crystal	case	theory	Mn partial atomic charge (IAO) [e]	summed intrinsic-atomic-orbital charge over the citrate ligand [e]	mean IAO charge of the aqua ligands [e]	hydroxide ligand IAO charge [e]	net atomic charge of the most positive H from IAO population analysis [e]	atomic spin population of manganese
[Mn(C$_{6}$H$_{5}$O$_{7}$)(OH)(H$_{2}$O)$_{4}$]²⁻(aq)	distorted octahedral, sextet, ligand bound by 1 carboxyl O, protonated at alcohol O; ligand, in any protonation state: citrate	ωB97M-V/SMD//B3LYP-D4 with no outer waters	1.43	-2.60	-0.02	-0.75	0.418	4.79